crystal & symmetry & method & magnetic moment [μB per atom] \\
\hline
Na2PdC2 & P-3m1 & HSE & 0.00 \\
BaSn(BO3)2 & R-3 & r2SCANh & 0.00 \\